First-principles data

crystal	space group	case	method	remark	defect formation energy [eV]
orthorhombic Y₄PtAl₃	Pmm2	neutral Al antisite on the Pt site, 32-atom cell, μi = μi(pure element)	SevenNet-0 (machine-learned potential)	-	1.6
monoclinic ordered YSc₁.₅Ga₀.₅N₃	C2/m	neutral Sc vacancy (site 2 of 2), 36-atom cell, μi = μi(pure element)	MS0	doubtful: it includes the strain energy of another functional's geometry	9.4
Mn7Fe	Fm-3m	neutral Fe-on-Mn antisite (next to 12 Mn), 32-atom cell, Fe-rich	r²SCAN	doubtful	0.0
monoclinic TaMo₃Si₂Ge₆	Pm	neutral Ta antisite on the Mo site (next to 5 Ge and 4 Si), 24-atom cell, μi = μi(pure element)	r²SCAN	-	0.2
Ti2WCo	P4/mmm	neutral W vacancy, 32-atom cell, from the pure elements	MACE-MPA-0 (machine-learned potential)	-	1.7
orthorhombic AuCu₅	Cmmm	neutral Cu vacancy (site 2 of 3), gold-rich, 36 atoms/cell	r2SCAN+SOC	doubtful: it includes the strain energy of another functional's geometry	1.0
trigonal ordered ZnS₀.₃₇₅Se₀.₃₇₅Te₀.₂₅	P3m1	neutral S vacancy (site 2 of 3), 48-atom cell, μi = μi(pure element)	r²SCAN	-	4.2
tetragonal VRu₂Zn	P4/mmm	neutral Zn vacancy, 32-atom cell, μi = μi(pure element)	r²SCAN	-	2.8